Simulation summary

We ran r2SCAN+rVV10 + harmonic transition-state theory on rescaled r2SCAN geometries and vibrations on He migration by the interstitial mechanism in HfN [Fm-3m] (under 1 bar of He, as if the solution stayed dilute and no compound formed) (remark: not checked against measurements) and found that its log10 permeability in atoms/(m·s) at 100 °C is -58.7, its log10 permeability in atoms/(m·s) at 400 °C is -25.4 and its log10 permeability in atoms/(m·s) at 800 °C is -9.9.

We ran PBEsol + harmonic transition-state theory on rescaled r2SCAN geometries and vibrations on Cl<sub>i</sub> diffusion in Mo<sub>3</sub>Si [Pm-3n] (at 1 bar Cl<sub>2</sub>, assuming a dilute solution and no compound formation) (remark: not checked against measurements; one hop wasn't confirmed by a DFT saddle, so a barrier may be higher) and found that its log10 permeability in atoms/(m·s) at 100 °C is -82.4, its log10 permeability in atoms/(m·s) at 400 °C is -38.1 and its log10 permeability in atoms/(m·s) at 800 °C is -17.5.